Formula	Space group	System	Functional	Remark	Result
CaCu4Si3 (101)	P4/mmm	-	r2SCAN	-	work function 3.30 eV
Pb7Bi4Te13	P-1	temperature: 300	r2SCAN+rVV10	-	lattice thermal conductivity in its best direction at 300 K by the Boltzmann equation in r2SCAN 0.73 W/(m K); mean lattice thermal conductivity with one isotope of each element at 300 K by the Boltzmann equation in r2SCAN 0.65 W/(m K); share of the heat-carrying phonons' scattering that is by four-phonon collisions at 300 K by the Boltzmann equation in r2SCAN 9.0 %; free path beyond which half of the heat is carried at 300 K by the Boltzmann equation in r2SCAN 20.9 nm; lattice thermal conductivity along a at 300 K by the Boltzmann equation in r2SCAN 0.68 W/(m K); lattice thermal conductivity along b at 300 K by the Boltzmann equation in r2SCAN 0.62 W/(m K)
AlSi2ON3	P21/m	-	PBEsol	-	formation energy -1.61 eV/atom
CuBe4O5	P-4m2	-	r2SCAN+U	-	shear modulus 101 GPa; Young's modulus 261 GPa
Sc2TaMnC4	P63/mmc	-	r2SCAN	-	formation energy -0.63 eV/atom
Cs2Rb3SiBiAs2	P21/m	temperature: 300	Boltzmann equation in PET-MAD, on a structure that the potential relaxed and DFT didn't	-	share of the lattice thermal conductivity that is tunnelling between modes at 300 K by the Boltzmann equation in a learned potential 23.64 %; share of the heat-carrying phonons' scattering that is by four-phonon collisions at 300 K by the Boltzmann equation in a learned potential 15.4 %; free path beyond which half of the heat is carried at 300 K by the Boltzmann equation in a learned potential 13.3 nm; lattice thermal conductivity along a at 300 K by the Boltzmann equation in a learned potential 0.33 W/(m K); lattice thermal conductivity along b at 300 K by the Boltzmann equation in a learned potential 0.47 W/(m K); lattice thermal conductivity along c at 300 K by the Boltzmann equation in a learned potential 0.35 W/(m K)
α-LaS2	P21/c	carriers: electrons	HSE06 with spin-orbit coupling where it matters	-	electron effective mass 0.40 m_e
Ag5Mn4Ga5CrTe15	Cm	temperature: 300	Boltzmann equation in r2SCAN	without scattering by spins	mean lattice thermal conductivity at 300 K by the Boltzmann equation in r2SCAN 1.03 W/(m K); lattice thermal conductivity in its worst direction at 300 K by the Boltzmann equation in r2SCAN 0.91 W/(m K); ratio of the best direction's lattice thermal conductivity to the worst's at 300 K by the Boltzmann equation in r2SCAN 1.25